{"formula": "MnNiSe₂O₈", "sg": "P3̄m1", "case": "Vac_Se×, 36-atom cell", "xc": "r²SCAN+rVV10", "remark": "not the ground state; doubtful: the result may have an error that comes from the set-up or the analysis", "maximum site-projected spin moment [μB]": 3.312}